## trigonal ordered KSn₀.₅Ge₀.₅Sb [No. 156], (1,1) superlattice
PET-OMAD-S (machine-learned potential) results
VRH shear modulus G: 13.55 GPa
Hill-averaged Young's modulus: 34.03 GPa
highest zone-center phonon frequency of the computed cell: 200.3 1/cm
Hill-averaged Poisson ratio: 0.256
polycrystalline longitudinal elastic wave velocity vl: 3.118 km s⁻¹
transverse acoustic velocity vT in polycrystalline form: 1.786 km s⁻¹

## Bi₂SeTe₂, two-dimensional crystal, bilayer, 180° twist, Te on top of Se
LDA results
remark: doubtful
EA: 5.27 eV

## Cd3ZnS2TeSe [Pm], 2 + 2 superlattice
PBE results
cell volume per atom: 27.8 Å^3/atom

## Ti4CN [I-4m2]
PBE results
remark: doubtful: it includes the strain energy of another functional's geometry
ΔHf: -1.00 eV atom⁻¹

## trigonal ordered Sc₀.₅In₀.₅N [No. 156], (4,4) superlattice
PET-OMAD-S (machine-learned potential) results
cell volume per atom: 14.5 Å^3/atom

## wurtzite HgS
PBEsol results
computed bandgap: 0.00 eV
observed: HgS (P3121): band gap = 2.0 eV (red form)

## ZrS₂, two-dimensional crystal, bilayer, parallel stacking, S above subsurface S
optB88-vdW results
VBM depth below vacuum: 6.83 eV

## tetragonal GaRe₃ [No. 139]
PBEsol results
cell volume per atom: 14.4 Å^3/atom

## zinc-blende SiGe [F-43m], 1 + 1 superlattice
PBEsol results
bulk modulus B0: 81 GPa

## Mg2LiAu [Fm-3m], 1 + 1 superlattice
MS2 results
average DOS within approximately ±0.4 eV of the Fermi level: 0.322 states/eV per atom

## tetragonal ordered Sr₀.₅Ca₀.₅ [No. 123], (1,1) superlattice
PBEsol results
cell volume per atom: 46.3 Å^3/atom

## orthorhombic ordered PdSi₀.₅Ge₀.₅ [No. 26], (3,3) superlattice
PBEsol results
ρ_calc: 8.561 g cm⁻³
avg. NN distance rNN: 2.457 angstrom
cell length a: 10.47 angstrom
lattice parameter b: 6.166 angstrom
c-axis length: 5.652 angstrom
Ge–neighbour distance averaged over the 8 closest atoms: 2.653 angstrom

## trigonal Al₃PAsSb [No. 156]
PET-OMAD-S (machine-learned potential) results
ΔHf: -0.32 eV atom⁻¹

## ZrSnS3Te [P1], 1 + 1 superlattice
PBE results
cell volume per atom: 33.9 Å^3/atom

## MnP-type PdSi [No. 62]
r²SCAN results
average DOS within approximately ±0.4 eV of the Fermi level: 0.249 states/eV per atom

## VSSe, two-dimensional crystal, parallel bilayer, Se-on-S stacking
PBE+D3(BJ) results
net magnetization: 0.17 μB/atom